Simulation summary

triclinic Li$_{6}$BBiN$_{2}$ (space group P1) was studied in HSE, where its calculated E$_{gap}$ equals 2.00 eV.

Within GGA-PBE, orthorhombic LuIrAl (space group Pnma) is found to have a calculated E$_{gap}$ of 0.00 eV.

Within HSE06+D3, trigonal Sr$_{2}$MgBr$_{6}$ (space group P$\bar{3}$1m) is found to have a calculated E$_{gap}$ of 5.23 eV.

monoclinic V$_{2}$ReBr$_{8}$ (space group P2) was studied in r²SCAN+U, where its calculated E$_{gap}$ equals 0.81 eV.

rhombohedral NaTaWO$_{6}$ (space group R3) was studied in DD-r²SCANH with spin-orbit coupling, where its calculated E$_{gap}$ equals 6.69 eV.

cubic AgIO$_{3}$ (space group P2$_{1}$3) was studied in r²SCAN, where its calculated E$_{gap}$ equals 3.01 eV. Experimentally, AgIO3 (Pca21) has a band gap of 3.4 eV (approximate value).

orthorhombic AgHgSBr (space group Pmma) was studied in HSE, where its calculated E$_{gap}$ equals 2.58 eV.

Within HSE, RbGe3AsS5 (space group Cc) is found to have a calculated E$_{gap}$ of 2.07 eV.